ωB97M-V//ωB97X-D3(BJ) predicts that gaseous Mn(SiH3)(CO)4 (name: tetracarbonyl(silyl)manganese) has a Mn 3d share of the extra electron's orbital in the relaxed anion of 42 %, a C 2p share of the extra electron's orbital in the relaxed anion of 28 %, a O 2p share of the extra electron's orbital in the relaxed anion of 14 %, a C 2s share of the extra electron's orbital in the relaxed anion of 4 %, a share of the extra electron's orbital in the relaxed anion that lies outside the free atoms' occupied shells of 5 % and a root-mean-square radius of the extra electron's orbital in the relaxed anion of 1.8 Å.